First-principles data

Compound & Case & Theory & Remark & Zn 1s binding energy shift without final-state effects, relative to the Zn average in the defect-free film [eV] & Initial-state Zn 1s core-level binding energy shift relative to the same atom in the defect-free structure [eV] \\
\hline
a-InGaZnO4 cooled at a rate of 270 × 10¹² K/s & Zn atom (bonded to 3 O; to 4 O without the defect; 2.14 Å from the defect) at an O vacancy (charge 0; the missing O was bonded to 1 In and 3 Zn; nearest metals In at 1.4 Å, Zn at 1.7 Å, Zn at 2.1 Å, Zn at 2.4 Å and Ga at 3.7 Å) & r²SCAN & not checked against measurements; a learned potential made the glass; with the core hole its sign may differ & 1.35 & 1.13 \\